At the DFT-LDA level, Al<sub>2</sub>LaSr<sub>2</sub>Ge<sub>4</sub> (C2/m) (remark: doubtful: it includes the strain energy of another functional's geometry) shows an enthalpy of formation of -0.6 eV/atom.